Simulation summary

compound, case, functional, remark, result
clean W(110), "reaction Mo(PhEt)2 → C16H19Mo* + H* (by C-H scission; Mo(PhEt)2 = bis(ethylbenzene)molybdenum) at a full inhibitor layer of 3-hexyne (bound by hexyne → C6H9* + ½ H2; 3.4 per nm²), less one molecule per cell,, in-plane cell area 1.48 nm², pressure of the gas 10 Pa", transition-state theory on rev-vdW-DF2//r2SCAN+rVV10, not checked against measurements; a structure isn't fully relaxed; assumes that the H is carried off; with estimated vibrations, "base-10 logarithm of the per-site net rate in s⁻¹ at 150 °C, assuming no competing reactions 1.1; base-10 logarithm of the per-site net rate in s⁻¹ at 250 °C, assuming no competing reactions 0.3; base-10 logarithm of the per-site net rate in s⁻¹ at 350 °C, assuming no competing reactions -0.2"
non-crystalline SiO2 with 4.1 surface OH groups per square nanometer, "reaction O-[C4H12NSi]* + MoOCl4 → O-MoCl4(O[C4H12NSi])* at a full inhibitor layer of bis(dimethylamino)dimethylsilane (bound by SiMe2(NMe2)2 + H* → SiC4H12N* + C2H7N; 2.1 per nm²), less one molecule per cell,, in-plane cell area 1.45 nm², pressure of the gas 10 Pa", transition-state theory on optB88-vdW//r2SCAN+rVV10, "not checked against measurements; one patch of a glass that a learned potential made; the adsorbed precursor is ionized, so this holds only at about one per cell; the product can fall back, so it assumes a further step that takes 1 s; the reference layer relaxed to a lower form; the slab has a lower form; with estimated vibrations", "base-10 logarithm of the per-site net rate in s⁻¹ at 250 °C, assuming no competing reactions -13.4; base-10 logarithm of the per-site net rate in s⁻¹ at 400 °C, assuming no competing reactions -12.4; base-10 logarithm of the per-site net rate in s⁻¹ at 550 °C, assuming no competing reactions -12.5"
amorphous Si3N4 with 4.3 NH2 and 4.3 NH per 100 Å² of surface, "reaction aniline → NHPh* + H* (by N-H scission, opening one of the surface's Si-N bonds), in-plane cell area 1.16 nm², pressure of the gas 10 Pa", transition-state theory on ωB97M-V//r2SCAN+rVV10, "r2SCAN+rVV10 missed its lab check on sticking probabilities; its edge-sharing tetrahedra may be unusually reactive; one patch of a glass that a learned potential made; the adsorbed and transition states count from slightly different forms of the surface; the product can fall back, so it assumes a further step that takes 1 s; the slab has a lower form", "base-10 logarithm of the per-site net rate in s⁻¹ at 150 °C, assuming no competing reactions -10.3; base-10 logarithm of the per-site net rate in s⁻¹ at 250 °C, assuming no competing reactions -8.6; base-10 logarithm of the per-site net rate in s⁻¹ at 350 °C, assuming no competing reactions -8.5; base-10 logarithm of the per-site net rate in s⁻¹ at 450 °C, assuming no competing reactions -9.2"
bare TiN(100), "reaction [C4H10O3Si]H* + Ru(EtCp)2 → [C4H10O3Si]Ru(EtCp)* + EtCpH (Ru(EtCp)2 = bis(ethylcyclopentadienyl)ruthenium) at a full inhibitor layer of butyltrihydroxysilane (bound by Si(nBu)(OH)3 → SiC4H11O3* + ½ H2; 5.6 per nm²), 1.78 nm² cell, gas at 10 Pa", transition-state theory on optB88-vdW//r2SCAN+rVV10, "not checked against measurements; from a constrained structure, not a true saddle; its electronic state is in doubt; the final products' energy is unknown; with estimated vibrations", "base-10 logarithm of the per-site net rate in s⁻¹ at 150 °C, assuming no competing reactions -97.2; base-10 logarithm of the per-site net rate in s⁻¹ at 250 °C, assuming no competing reactions -78.8; base-10 logarithm of the per-site net rate in s⁻¹ at 350 °C, assuming no competing reactions -66.3"
amorphous HfO2 with 6.7 OH per nm², "reaction [C6H6N]* + HfI4 → I* + [C6H6N]HfI3 at a full inhibitor layer of aniline (bound by aniline + OH* → C6H6N* + H2O; 4.2 per nm²), less one molecule per cell,, 1.19 nm² cell, gas at 10 Pa", transition-state theory on r2SCAN+rVV10, "not checked against measurements; from a constrained structure, not a true saddle; in the adsorbed product the ligand only bridges to the surface; one patch of a glass that a learned potential made; the constraint may raise the top; with estimated vibrations", "base-10 logarithm of the per-site net rate in s⁻¹ at 150 °C, assuming no competing reactions -3.8; base-10 logarithm of the per-site net rate in s⁻¹ at 250 °C, assuming no competing reactions -3.5; base-10 logarithm of the per-site net rate in s⁻¹ at 350 °C, assuming no competing reactions -3.2"
amorphous TiO2 with 4.1 OH per nm², "reaction O-H* + MoCl5 → O-MoCl4* + HCl at a full inhibitor layer of acetic acid (bound by AcOH + OH* → C2H3O2* + H2O; 4.1 per nm²), less one molecule per cell,, 1.46 nm² cell, gas at 10 Pa", transition-state theory on HSE06-D3(BJ)//r2SCAN+rVV10, "not checked against measurements; from a constrained structure, not a true saddle; one patch of a glass that a learned potential made; with estimated vibrations", "base-10 logarithm of the per-site net rate in s⁻¹ at 250 °C, assuming no competing reactions 4.1; base-10 logarithm of the per-site net rate in s⁻¹ at 400 °C, assuming no competing reactions 4.1; base-10 logarithm of the per-site net rate in s⁻¹ at 550 °C, assuming no competing reactions 4.0"
non-crystalline InGaZnO4 with 6.9 surface OH groups per square nanometer, "reaction HfCl4 → HfCl4* (between the inhibitors) at a full inhibitor layer of (dimethylamino)trimethylsilane (bound by SiMe3(NMe2) + H* → SiC3H9* + C2H7N; 3.4 per nm²), less one molecule per cell,, in-plane cell area 1.16 nm², pressure of the gas 10 Pa", transition-state theory on ωB97M-V//r2SCAN+rVV10, "not checked against measurements; from a constrained structure, not a true saddle; one patch of a glass that a learned potential made; the slab has a lower form; the top may be a constrained point on the way into the layer; with estimated vibrations", "base-10 logarithm of the per-site net rate in s⁻¹ at 150 °C, assuming no competing reactions 2.1; base-10 logarithm of the per-site net rate in s⁻¹ at 250 °C, assuming no competing reactions 1.6; base-10 logarithm of the per-site net rate in s⁻¹ at 350 °C, assuming no competing reactions 1.3"
clean Cu(111), "reaction Hf(NMe2)4 → Hf(NMe2)3* + NMe2* (Hf(NMe2)4 = tetrakis(dimethylamido)hafnium) at a full inhibitor layer of hexafluoroacetylacetone (enol) (bound by Hhfac → C5HO2F6* + ½ H2; 2.7 per nm²), in-plane cell area 1.48 nm², pressure of the gas 10 Pa", transition-state theory on optB88-vdW//r2SCAN+rVV10, "not checked against measurements; from a constrained structure, not a true saddle; the inhibitors move aside, over an unknown barrier; the product can fall back, so it assumes a further step that takes 1 s; with estimated vibrations", "base-10 logarithm of the per-site net rate in s⁻¹ at 150 °C, assuming no competing reactions -29.4; base-10 logarithm of the per-site net rate in s⁻¹ at 250 °C, assuming no competing reactions -27.3; base-10 logarithm of the per-site net rate in s⁻¹ at 350 °C, assuming no competing reactions -25.9"
Si(100) (2×1) reconstructed surface with every dimer atom capped by one H, "reaction Si-H* + butanal → Si-(butanal·H)*, in-plane cell area 1.18 nm², pressure of the gas 10 Pa", transition-state theory on r2SCAN+rVV10, this method missed its lab check on sticking probabilities, "base-10 logarithm of the per-site net rate in s⁻¹ at 150 °C, assuming no competing reactions -10.3; base-10 logarithm of the per-site net rate in s⁻¹ at 250 °C, assuming no competing reactions -8.4; base-10 logarithm of the per-site net rate in s⁻¹ at 350 °C, assuming no competing reactions -7.1; base-10 logarithm of the per-site net rate in s⁻¹ at 450 °C, assuming no competing reactions -6.2"
clean Ru(0001), "reaction TiCl4 → TiCl3* + Cl* at a full inhibitor layer of acetic acid (bound by AcOH → C2H3O2* + ½ H2; 7.6 per nm²), less one molecule per cell,, in-plane cell area 1.57 nm², pressure of the gas 10 Pa", transition-state theory on optB88-vdW//r2SCAN+rVV10, "not checked against measurements; from a constrained structure, not a true saddle; includes a rearrangement of the surface; the product can fall back, so it assumes a further step that takes 1 s; the top may be a constrained point on the way into the layer; with estimated vibrations", "base-10 logarithm of the per-site net rate in s⁻¹ at 150 °C, assuming no competing reactions -5.3; base-10 logarithm of the per-site net rate in s⁻¹ at 250 °C, assuming no competing reactions -6.7; base-10 logarithm of the per-site net rate in s⁻¹ at 350 °C, assuming no competing reactions -7.7"
clean Mo(110), "reaction MoCl5 → MoCl4* + Cl* at a full inhibitor layer of pyrrole (bound by pyrrole → C4H4N* + ½ H2; 4.6 per nm²), in-plane cell area 1.54 nm², pressure of the gas 10 Pa", transition-state theory on r2SCAN+rVV10, "not checked against measurements; each molecule is taken to wait as the bound ion; from a constrained structure, not a true saddle; the adsorbed precursor is ionized, so this holds only at about one per cell; the inhibitors move aside, over an unknown barrier; the product can fall back, so it assumes a further step that takes 1 s; the top may be a constrained point on the way into the layer; with estimated vibrations", "base-10 logarithm of the per-site net rate in s⁻¹ at 250 °C, assuming no competing reactions -1.8; base-10 logarithm of the per-site net rate in s⁻¹ at 400 °C, assuming no competing reactions -0.3; base-10 logarithm of the per-site net rate in s⁻¹ at 550 °C, assuming no competing reactions -0.6"
amorphous Al2O3 with 7.2 OH per nm², "reaction MoCl5 → MoCl4* + Cl* at a full inhibitor layer of 1,2,4-triazole (bound by triazole + OH* → C2H2N3* + H2O; 2.7 per nm²), 1.11 nm² cell, gas at 10 Pa", transition-state theory on rev-vdW-DF2//r2SCAN+rVV10, "not checked against measurements; from a constrained structure, not a true saddle; one patch of a glass that a learned potential made; the product can fall back, so it assumes a further step that takes 1 s; the slab has a lower form; the top may be a constrained point on the way into the layer; with estimated vibrations", "base-10 logarithm of the per-site net rate in s⁻¹ at 250 °C, assuming no competing reactions -2.2; base-10 logarithm of the per-site net rate in s⁻¹ at 400 °C, assuming no competing reactions -4.0; base-10 logarithm of the per-site net rate in s⁻¹ at 550 °C, assuming no competing reactions -5.7"
a-Si2N2O with mixed termination (1.7 NH2 + 3.4 OH + 3.4 NH per nm²), "reaction N-H* + B2H6 → N-B2H5* + H2, in-plane cell area 1.18 nm², pressure of the gas 10 Pa", transition-state theory on rev-vdW-DF2//r2SCAN+rVV10, this method missed its lab check on sticking probabilities; a lower path may exist; its edge-sharing tetrahedra may be unusually reactive; one patch of a glass that a learned potential made; other bonds change too; the slab has a lower form; with estimated vibrations, "base-10 logarithm of the per-site net rate in s⁻¹ at 150 °C, assuming no competing reactions -9.1; base-10 logarithm of the per-site net rate in s⁻¹ at 250 °C, assuming no competing reactions -7.2; base-10 logarithm of the per-site net rate in s⁻¹ at 350 °C, assuming no competing reactions -5.9; base-10 logarithm of the per-site net rate in s⁻¹ at 450 °C, assuming no competing reactions -4.9"
Cu2O(100) slab with 5.6 bridge-bonded OH per nm² (native Cu oxide model), "reaction SiMe3(NMe2) → SiMe3* + NMe2* (with further changes of bonds; SiMe3(NMe2) = (dimethylamino)trimethylsilane), in-plane cell area 1.43 nm², pressure of the gas 10 Pa", transition-state theory on optB88-vdW//r2SCAN+rVV10, r2SCAN+rVV10 missed its lab check on sticking probabilities; other bonds change too; with estimated vibrations, "base-10 logarithm of the per-site net rate in s⁻¹ at 150 °C, assuming no competing reactions -9.4; base-10 logarithm of the per-site net rate in s⁻¹ at 250 °C, assuming no competing reactions -8.0; base-10 logarithm of the per-site net rate in s⁻¹ at 350 °C, assuming no competing reactions -7.0; base-10 logarithm of the per-site net rate in s⁻¹ at 450 °C, assuming no competing reactions -6.3"
amorphous WO3 with 4.1 OH per nm² (a model of tungsten's native oxide), "reaction O-H* + MoCp2H2 → O-MoH(C5H5)2* + H2 (MoCp2H2 = bis(cyclopentadienyl)dihydridomolybdenum), 1.46 nm² cell, gas at 10 Pa", transition-state theory on rev-vdW-DF2//r2SCAN+rVV10, "this method missed its lab check on sticking probabilities; an upper limit; from a constrained structure, not a true saddle; its electronic state is in doubt; one patch of a glass that a learned potential made; with estimated vibrations", "base-10 logarithm of the per-site net rate in s⁻¹ at 150 °C, assuming no competing reactions -16.7; base-10 logarithm of the per-site net rate in s⁻¹ at 250 °C, assuming no competing reactions -13.7; base-10 logarithm of the per-site net rate in s⁻¹ at 350 °C, assuming no competing reactions -11.7; base-10 logarithm of the per-site net rate in s⁻¹ at 450 °C, assuming no competing reactions -10.2"
non-crystalline Ta2O5 with 4.7 surface OH groups per square nanometer, "reaction OH* + BuSH → SBu* + H2O (BuSH = butanethiol), in-plane cell area 1.27 nm², pressure of the gas 10 Pa", transition-state theory on ωB97M-V//r2SCAN+rVV10, r2SCAN+rVV10 missed its lab check on sticking probabilities; a lower path may exist; one patch of a glass that a learned potential made; the slab has a lower form, "base-10 logarithm of the per-site net rate in s⁻¹ at 150 °C, assuming no competing reactions -2.6; base-10 logarithm of the per-site net rate in s⁻¹ at 250 °C, assuming no competing reactions -2.0; base-10 logarithm of the per-site net rate in s⁻¹ at 350 °C, assuming no competing reactions -1.9; base-10 logarithm of the per-site net rate in s⁻¹ at 450 °C, assuming no competing reactions -1.9"